ωB97M-V//ωB97X-D3(BJ) gives the gas-phase dissociative electron attachment e⁻ + V(NtBu)Cl3 → V(NtBu)Cl2 + Cl⁻ (remark: not checked against measurements; the double hybrid and the other functionals disagree) a thermochemical threshold at 0 K of -0.32 eV. r²SCAN-D4//ωB97X-D3(BJ) predicts that the gas-phase dissociative electron attachment e⁻ + Mg(OH)(hfac) → Mg(OH)⁻ + hfac (hfac: hexafluoroacetylacetonato) (remark: not checked against measurements) has a thermochemical threshold at 0 K of 4.26 eV. CCSD(T)//ωB97X-D3(BJ) gives the gas-phase ion-pair dissociation e⁻ + WCl4Br → WCl4⁺ + Br⁻ + e⁻ (remark: not checked against measurements; some of this molecule's thresholds have a large triples correction) a thermochemical threshold at 0 K of 6.98 eV. PBE0-D3(BJ)//ωB97X-D3(BJ) predicts that the gas-phase dissociative electron attachment e⁻ + GaCl2(hfac) → GaCl(hfac)⁻ + Cl (hfac: hexafluoroacetylacetonato) (remark: not checked against measurements) has a thermochemical threshold at 0 K of 1.27 eV. B2GP-PLYP-D3(BJ)//ωB97X-D3(BJ) gives the gas-phase ion-pair formation e⁻ + Ru(NMe2)2 → Ru(NMe2)⁻ + NMe2⁺ (rearranged) + e⁻ (remark: not checked against measurements) a thermochemical threshold at 0 K of 8.17 eV. PBE0-D3(BJ)//ωB97X-D3(BJ) gives the gas-phase dissociative ionization e⁻ + Pd(OH)(Me-amd) → Pd(Me-amd)⁺ + OH + 2 e⁻ (Me-amd: N,N'-dimethylacetamidinato) (remark: not checked against measurements) a thermochemical threshold at 0 K of 9.47 eV. CCSD(T)//ωB97X-D3(BJ) gives the dissociative (e,2e) reaction of gas-phase TiCl3(O2CH) leading to neutral TiCl2(O2CH) and the Cl⁺ ion (remark: not checked against measurements; some of this molecule's thresholds have a large triples correction) a thermochemical threshold at 0 K of 16.25 eV. CCSD(T)//ωB97X-D3(BJ) gives the gas-phase dissociative electron attachment e⁻ + Se(NH2)(NHtBu) → Se(NH2)⁻ + NHtBu (remark: not checked against measurements) a thermochemical threshold at 0 K of 0.83 eV.